Relaxed structures from a DFT study of Na on Hf's site in HfZrO4 (P21)

They can include metastable forms and reference structures, such as a clean host or a free molecule. Learned potentials proposed many of the starting structures, and made any amorphous part.

A periodic cell (Hf15NaO64Zr16, charge +3), relaxed in HSE06 with forces of up to 0.64 eV/Å left:
96
Lattice="-0.0046 0 10.5321 10.0993 0 5.2652 -0.0023 10.1551 5.266" pbc="T T T"
Zr 1.055 2.639 2.572
O 2.345 0.881 2.881
O 2.813 3.381 3.427
O 5.224 1.263 3.85
O 0.234 6.314 3.876
O 0.125 1.274 3.96
O 0.15 3.818 4.072
O 2.692 0.794 4.292
O 7.944 0.721 4.584
Hf 3.91 2.629 5.099
Hf 1.202 5.088 5.438
O 7.229 3.184 6.001
O 2.246 3.352 6.03
O 4.798 1.201 6.365
O 4.932 6.246 6.396
O 9.793 1.395 6.708
O 4.883 3.736 6.697
O 2.255 5.985 7.082
O 7.126 0.637 7.23
O 2.181 0.75 7.181
O 7.266 5.776 7.16
Zr 1.137 2.564 7.749
Zr 6.294 7.522 7.707
Zr 6.242 2.47 7.759
Zr 1.077 7.553 7.883
Zr 3.842 5.047 8.003
Zr 4.123 10.017 8.029
Zr 8.927 5.107 8.085
O 2.868 8.356 8.494
O 7.891 3.289 8.617
O 7.875 8.319 8.598
O 2.836 3.257 8.692
O 0.066 1.371 9.015
O 5.182 6.313 9.036
O 4.924 1.24 9.09
O 0.152 6.327 9.164
O 0.181 3.835 9.333
O 5.262 3.814 9.316
O 5.254 8.845 9.289
O 0.161 8.883 9.371
O 7.804 0.796 9.761
O 2.805 5.814 9.763
O 7.908 5.85 9.802
O 2.749 0.409 10.232
Hf 3.841 7.552 10.307
Hf 8.99 7.616 10.347
Hf 8.881 2.544 10.37
Hf 3.942 2.696 10.412
Na 0.612 0.082 10.622
Hf 1.153 5.067 10.727
Hf 6.259 5.088 10.669
Hf 6.272 10.143 10.675
Hf 1.025 10.14 10.772
O 7.312 8.374 11.225
O 2.179 3.171 11.318
O 7.206 3.263 11.26
O 2.263 8.454 11.281
O 4.776 1.231 11.687
O 4.882 6.335 11.658
O 9.833 1.265 11.759
O 9.935 6.315 11.761
O 4.907 8.825 11.85
O 4.859 3.803 11.939
O 9.919 3.804 11.936
O 10.028 8.791 12.015
O 2.199 5.827 12.412
O 7.237 5.778 12.425
O 7.122 0.669 12.455
Zr 6.332 7.608 12.912
Zr 6.252 2.532 13.005
Zr 1.156 7.649 13.023
Zr 3.905 10.018 13.097
Zr 8.898 5.047 13.325
Zr 3.829 5.066 13.294
Zr 8.946 10.149 13.312
O 7.881 3.277 13.909
O 7.967 8.29 13.862
O 2.86 8.376 13.992
O 5.278 6.328 14.305
O 0.111 8.804 14.449
O 5.308 8.883 14.454
O 5.227 3.81 14.579
O 2.869 5.886 15.046
O 7.916 5.785 15.09
Hf 4.114 7.466 15.462
Hf 8.966 2.52 15.648
Hf 8.879 7.593 15.647
Hf 6.22 10.14 15.914
Hf 6.304 4.968 15.965
O 2.708 9.676 16.325
O 7.196 8.349 16.469
O 9.929 6.384 17.03
O 4.836 8.783 17.089
O 9.907 3.884 17.208
O 9.885 8.895 17.173
Zr 8.891 10.149 18.605

A periodic cell (Hf15NaO64Zr16, charge +3), relaxed in DD-RSH-CAM with forces of up to 0.33 eV/Å left:
96
Lattice="-0.0046 0 10.5321 10.0993 0 5.2652 -0.0023 10.1551 5.266" pbc="T T T"
Zr 1.055 2.634 2.584
O 2.368 0.905 2.901
O 2.796 3.401 3.453
O 5.223 1.256 3.836
O 0.117 1.259 3.948
O 0.219 6.295 3.855
O 0.142 3.801 4.085
O 2.691 0.816 4.298
O 7.942 0.728 4.576
Hf 3.913 2.621 5.11
Hf 1.212 5.08 5.429
O 7.249 3.199 6.019
O 2.27 3.377 6.054
O 4.819 1.194 6.357
O 4.95 6.234 6.369
O 9.809 1.394 6.703
O 4.898 3.725 6.711
O 7.291 5.798 7.139
O 2.271 6.003 7.067
O 7.145 0.649 7.217
O 2.2 0.769 7.165
Zr 1.142 2.553 7.749
Zr 6.292 7.515 7.701
Zr 6.249 2.457 7.762
Zr 1.073 7.539 7.886
Zr 3.833 5.038 7.994
Zr 4.12 10.004 8.035
Zr 8.923 5.091 8.078
O 2.845 8.375 8.498
O 7.878 3.302 8.63
O 7.841 8.349 8.61
O 2.824 3.265 8.71
O 0.058 1.363 9.002
O 5.163 6.313 9.006
O 4.906 1.24 9.077
O 0.138 6.314 9.146
O 0.169 3.824 9.348
O 5.253 3.814 9.328
O 5.23 8.843 9.306
O 0.152 8.87 9.382
O 7.785 0.812 9.749
O 2.792 5.827 9.744
O 7.891 5.863 9.778
O 2.68 0.443 10.249
Hf 3.842 7.54 10.308
Hf 8.977 7.596 10.343
Hf 8.878 2.528 10.373
Hf 3.95 2.694 10.417
Na 0.543 0.052 10.608
Hf 1.163 5.056 10.726
Hf 6.267 5.076 10.669
Hf 6.278 10.129 10.672
Hf 1.036 10.125 10.766
O 7.323 8.379 11.235
O 2.198 3.191 11.338
O 7.228 3.281 11.277
O 2.285 8.469 11.296
O 4.903 6.326 11.631
O 4.785 1.215 11.679
O 9.852 1.256 11.745
O 9.952 6.306 11.741
O 4.926 8.816 11.869
O 4.873 3.79 11.953
O 9.935 3.796 11.952
O 10.023 8.782 12.032
O 7.15 0.699 12.44
O 7.262 5.798 12.407
O 2.224 5.85 12.394
Zr 6.34 7.599 12.915
Zr 6.258 2.522 13.009
Zr 1.163 7.638 13.029
Zr 3.908 10.01 13.088
Zr 3.821 5.05 13.29
Zr 8.896 5.032 13.322
Zr 8.945 10.141 13.311
O 7.862 3.297 13.927
O 7.95 8.312 13.875
O 2.846 8.411 14.013
O 5.252 6.327 14.274
O 0.089 8.777 14.448
O 5.301 8.878 14.47
O 5.215 3.806 14.595
O 2.855 5.906 15.023
O 7.899 5.802 15.068
Hf 4.115 7.456 15.457
Hf 8.878 7.581 15.647
Hf 8.962 2.509 15.65
Hf 6.225 10.125 15.918
Hf 6.317 4.956 15.96
O 2.651 9.748 16.335
O 7.222 8.37 16.485
O 9.949 6.379 17.013
O 4.853 8.77 17.111
O 9.928 3.883 17.226
O 9.908 8.889 17.186
Zr 8.889 10.135 18.596
